Computed values

r²SCAN gives an O atom (bonded to 2 In and 1 Zn; to 3 In without the defect; 2.53 Å from the defect) at interstitial H (charge +1; as a hydroxyl; nearest metals Zn at 2.5 Å, In at 2.6 Å, In at 2.6 Å, In at 2.7 Å and Ga at 2.9 Å) in amorphous InGaZnO4 of low density (5.53 g/cm³) (remark: not checked against measurements; a learned potential made the glass; without the cell's charged background, about 0.2 eV higher per unit of positive charge; with the core hole its sign may differ) an initial-state O 1s core-level binding energy shift relative to the O average in the defect-free film of -0.48 eV and a defect-induced initial-state shift in the O 1s binding energy of the same atom of 0.02 eV. r2SCAN+rVV10 gives (cyclopentadienyl)tris(dimethylamido)hafnium adsorbed on a full inhibitor layer of trimethoxy(propyl)silane (bound by Si(nPr)(OMe)3 + H* → SiC5H13O2* + CH4O; 2.8 per nm²) on non-crystalline SiO2 with 4.1 surface OH groups per square nanometer (1.45 nm² supercell) (remark: one patch of a glass that a learned potential made; the slab has a lower form) a smallest adsorbate–inhibitor H–H separation of 2.17 Å, an elevation of the precursor's Hf above the highest non-hydrogen atom of the undisturbed layer of 2.6 Å and an adsorbate net charge from Bader analysis of 0.01 e.